crystal; symmetry; case; functional; median free path ℓ of the phonons that carry heat [nm]; median vg (heat carriers) [km s⁻¹]; median phonon lifetime (heat-carrying modes) [ps]
RbCoCl3; P6_3/mmc; at 300 K; r²SCAN+U+rVV10; 5.7; 2.5; 2.1
Ag2FeGaO4; P-3m1; at 300 K; r²SCAN+U; 50; 3.6; 14